Simulation summary

Within r2SCAN + spin-orbit coupling, holes in the valence band of BaP₃ (#14) is found to have a Seebeck coefficient at 900 K (doping 1e+18 per cm³) of 758 μV/K, a Seebeck coefficient at 900 K (doping 1e+19 per cm³) of 562 μV/K, a Seebeck coefficient at 900 K (doping 1e+20 per cm³) of 364 μV/K and a Seebeck coefficient at 900 K (doping 1e+21 per cm³) of 165 μV/K.
Within r2SCAN + spin-orbit coupling, holes in the valence band of LiGaAs₂O₇ (#5) is found to have a Seebeck coefficient at 900 K (doping 1e+18 per cm³) of 836 μV/K, a Seebeck coefficient at 900 K (doping 1e+19 per cm³) of 638 μV/K, a Seebeck coefficient at 900 K (doping 1e+20 per cm³) of 440 μV/K and a Seebeck coefficient at 900 K (doping 1e+21 per cm³) of 244 μV/K.